First-principles data

## Hf4C2Te (R-3m, no. 166)
r2SCAN results
unscreened plasma energy of free electrons: 3.12 eV
least unscreened plasma energy over polarisations: 2.01 eV
lowest plasmon: 19.49 eV
plasmonic quality −ε1/ε2 at 633 nm: 0.20
sunlight absorbed by an opaque piece: 49 %
daylight through a 10 nm film: 41 %

## MnRb2I4 (P21/m, no. 11)
r2SCAN+U+rVV10 results
mean Bader basin volume (Rb): 30.6 Å³
mean Bader basin volume (Mn): 16.1 Å³
mean Bader basin volume (I): 56.5 Å³

## PuRhInO6 (P-31c, no. 163)
r2SCAN+U results
nearest neighbours (Rh–O): 2.01 Å
nearest neighbours (Pu–O): 2.10 Å
nearest neighbours (In–O): 2.18 Å

## Al8Pd3Y3 (C2/m, no. 12)
r2SCAN results
electrons per atom (filled shells, Y 4d): 2.2
band centre from the Fermi level (filled shells, Y 4d): -2.42 eV
electrons per atom (filled shells, Pd 4d): 9.3
band centre from the Fermi level (filled shells, Pd 4d): -3.92 eV
electrons per atom (filled shells, Al 3p): 2.2
band centre from the Fermi level (filled shells, Al 3p): -3.23 eV

## Ni9MnLa2 (Cmmm, no. 65)
r2SCAN results
resistivity times mean free path along worst axis: 17.3 ×10⁻¹⁶ Ω m²
spin polarisation of current: 27 %

## (PCl4)(Cl3) (P-421m)
r2SCAN+rVV10 shifted to the HSE06 gap results
onset of direct absorption at 1 per μm: 3.92 eV
calculated onset above band gap: 0.05 eV
onset of direct absorption at 10 per μm: 4.00 eV
direct absorption at 589 nm: 0.00 per μm
efficiency of an ideal solar cell 0.5 μm thick by direct absorption: 0.1 %

## Sn3Pd12Sb (P4/mmm, no. 123)
r2SCAN results
elastic constant (C11): 230 GPa
elastic constant (C12): 131 GPa
elastic constant (C13): 135 GPa
elastic constant (C33): 228 GPa
elastic constant (C44): 69.7 GPa
elastic constant (C66): 67.6 GPa

## TcI3Br (P21/m, no. 11)
r2SCAN+rVV10 results
quadrupole coupling size (Br): 229 MHz
highest NQR line (Br): 114 MHz

## GaLa2Ge6 (C2/m, no. 12)
r2SCAN results
mean Bader charge (La): 1.44 e
mean Bader charge (Ga): 0.16 e
mean Bader charge (Ge): -0.51 e

## NaBeCl3 (P-1)
r2SCAN+rVV10 results
quadrupole coupling size (Be): 0.336 MHz
highest NQR line (Be): 0.189 MHz

## ZrHf2As2 (P4/mbm, no. 127)
r2SCAN results
elastic constant (C11): 224 GPa
elastic constant (C12): 79.4 GPa
elastic constant (C13): 110 GPa
elastic constant (C33): 215 GPa
elastic constant (C44): 89.8 GPa
elastic constant (C66): 81.7 GPa

## ZnRu5Zr2B2 (P4/mbm, no. 127)
r2SCAN results
mean Bader basin volume (Zr): 12.2 Å³
mean Bader basin volume (Ru): 16.3 Å³
mean Bader basin volume (Zn): 11.8 Å³
mean Bader basin volume (B): 7.7 Å³

## MnN2O2 (P21/m, no. 11)
r2SCAN+rVV10 results
shear modulus: 17.7 GPa
Young's modulus: 43.5 GPa
Poisson ratio: 0.23
density: 2.47 g/cm³
hydrostatic bulk modulus: 7.7 GPa
universal anisotropy index: 77

## MoTmO4 (C2/c, no. 15)
r2SCAN+U results
mean Bader basin volume (Tm): 11.6 Å³
mean Bader basin volume (Mo): 10.0 Å³
mean Bader basin volume (O): 12.2 Å³

## Ni5LaB2 (Immm, no. 71)
r2SCAN results
electrons per atom (filled shells, B 2p): 2.7
band centre from the Fermi level (filled shells, B 2p): -4.14 eV

## Nb2TiSb (Ama2, no. 40)
r2SCAN results
energy of formation: -0.38 eV/atom